DFT results

1. ZrSSe, freestanding sheet: MS2 (remark: doubtful) E_vac − E_CBM 5.16 eV
2. BN, sheet: r2SCAN+D3(BJ)-ATM E_vac − E_CBM 0.81 eV
3. W₂S₃Se, freestanding sheet: HSE06 (remark: doubtful) E_vac − E_CBM 3.71 eV
4. Bi2SbAsSe3Te3, sheet: HSEsol (remark: doubtful) E_vac − E_CBM 4.74 eV